Computed values

1. NaTi2(PO4)3 (R-3c): r²SCAN phonon free energy at 50 K 91 meV/atom, phonon free energy at 100 K 89 meV/atom, phonon free energy at 200 K 82 meV/atom, phonon free energy at 298 K 68 meV/atom, phonon free energy at 600 K -6 meV/atom, phonon free energy at 1000 K -155 meV/atom
2. tetragonal NdRuAsO (P4/nmm), hole-type charge carriers: HSE06 absolute Seebeck coefficient S(T = 900 K) at doping level N = 1e+18 cm⁻³ 5 μV K⁻¹, absolute Seebeck coefficient S(T = 900 K) at doping level N = 1e+19 cm⁻³ 5 μV K⁻¹, absolute Seebeck coefficient S(T = 900 K) at doping level N = 1e+20 cm⁻³ 5 μV K⁻¹, absolute Seebeck coefficient S(T = 900 K) at doping level N = 1e+21 cm⁻³ 5 μV K⁻¹
3. trigonal ZnGeSe2 (P3m1): r2SCAN+rVV10 maximum phonon wavenumber 249 1/cm, highest LO phonon frequency at Γ 245 1/cm, centroid of the phonon DOS 135 1/cm, Debye temperature from the mean phonon frequency 260 K, largest gap in the phonon spectrum 0 1/cm, zero-point vibrational energy 25.2 meV/atom
4. triclinic TiSn4O10 (P-1): r²SCAN V/N 11.8 Å3/atom
5. monoclinic AlB12C2 (Cm): r2SCAN and HSE06 static dielectric constant 15.2
6. rhombohedral Ba2ZnTeO6 (R-3m), n-type carriers: HSE06 with spin–orbit coupling absolute Seebeck coefficient S(T = 600 K) at doping level N = 1e+18 cm⁻³ -469 μV K⁻¹, absolute Seebeck coefficient S(T = 600 K) at doping level N = 1e+19 cm⁻³ -274 μV K⁻¹, absolute Seebeck coefficient S(T = 600 K) at doping level N = 1e+20 cm⁻³ -111 μV K⁻¹
7. BaSrMgSb2 (Cmc21), at 300 K: r2SCAN+rVV10 100 × F_cubic/F_harmonic at classical thermal displacements 19, Γ_4ph as a percentage of Γ_total for heat-carrying phonons 9, percentage contribution of tunneling to thermal conductivity 4
8. tetragonal MnPd4PtP (P4/mmm): GGA-PBEsol plasma frequency of the majority-spin carriers 3.8 eV, majority-spin density of states at the Fermi level 0.23 per eV per atom, majority-spin electron–phonon coupling constant λ 0.18, transport e-ph coupling strength of majority-spin electrons 0.19, Drude plasma energy ħω_p in the minority-spin channel 2.3 eV, minority-spin DOS at E_F 0.063 per eV per atom